Calculated properties

## AlNSBr3 (P21/c)
r2SCAN+rVV10 results
distance between the nearest nitrogen and sulfur atoms: 1.66 angstrom
distance between the nearest aluminum and nitrogen atoms: 1.94 angstrom
distance between the nearest aluminum and bromine atoms: 2.26 angstrom

## K2AcBiS4 (P2/m, no. 10)
r2SCAN+rVV10 results
distance between the nearest bismuth and sulfur atoms: 2.86 angstrom
distance between the nearest actinium and sulfur atoms: 2.97 angstrom
distance between the nearest potassium and sulfur atoms: 3.17 angstrom

## Er2Ni12As7 (P-6, no. 174)
r2SCAN meta-GGA results
distance between the nearest nickel and arsenic atoms: 2.25 angstrom
distance between the nearest erbium and arsenic atoms: 2.94 angstrom

## Ba2ScPd3Sb4 (P-4m2, no. 115)
r2SCAN+rVV10 results
distance between the nearest palladium and antimony atoms: 2.71 angstrom
distance between the nearest scandium and antimony atoms: 2.84 angstrom
distance between the nearest barium and antimony atoms: 3.60 angstrom

## Y4Ga2Ge5 (P2/m)
r2SCAN meta-GGA results
nearest-neighbour Ga–Ga distance: 2.41 angstrom
distance between the nearest gallium and germanium atoms: 2.48 angstrom
nearest-neighbour Ge–Ge distance: 2.54 angstrom
distance between the nearest yttrium and germanium atoms: 2.96 angstrom

## RbCdSnBr6 (P-31c, no. 163)
r2SCAN+rVV10 results
distance between the nearest cadmium and bromine atoms: 2.78 angstrom
distance between the nearest tin and bromine atoms: 2.78 angstrom
distance between the nearest rubidium and bromine atoms: 3.36 angstrom

## Ni2RhSe4 (Imma)
r2SCAN meta-GGA results
distance between the nearest nickel and selenium atoms: 2.30 angstrom
distance between the nearest rhodium and selenium atoms: 2.47 angstrom

## Y2FeZn (P4/mmm, no. 123)
r2SCAN meta-GGA results
distance between the nearest yttrium and iron atoms: 3.02 angstrom
distance between the nearest yttrium and zinc atoms: 3.09 angstrom